Within HSE06, the (110) surface of MgAu2Bi [P4/mmm] (7.3 Å film) (remark: doubtful: it includes the strain energy of another functional's geometry) is found to have a γ$_{surf}$ of 0.56 J/m². a (100)-oriented Ag$_{2}$TeS surface [No. 36] (slab thickness = 11.1 Å) was studied in HSE06 (remark: doubtful: it includes the strain energy of another functional's geometry), where its γ$_{surf}$ equals 0.25 J/m². Within HSE06, a (010)-oriented FrPbBi surface [No. 44] (slab thickness = 14.3 Å) is found to have a γ$_{surf}$ of 0.12 J/m². Within PBEsol, a (11-20)-oriented CaAuAs surface [No. 186] (slab thickness = 4.4 Å) is found to have a γ$_{surf}$ of 0.93 J/m². a (110)-oriented V$_{3}$Al surface [No. 123] (slab thickness = 4.3 Å) was studied in LDA (remark: doubtful: it includes the strain energy of another functional's geometry), where its γ$_{surf}$ equals 2.52 J/m². a (11-20)-oriented CaNiSi$_{2}$ surface [No. 194] (slab thickness = 7.7 Å) was studied in PBEsol, where its γ$_{surf}$ equals 1.24 J/m². a (11-20)-oriented MgSc$_{4}$AgZn$_{2}$ surface [No. 166] (slab thickness = 9.6 Å) was studied in MACE-MPA-0 (machine-learned potential), where its γ$_{surf}$ equals 1.11 J/m². Within LDA, the (100) surface of CaMgP [I4/mmm] (4.1 Å film) is found to have a γ$_{surf}$ of 0.92 J/m².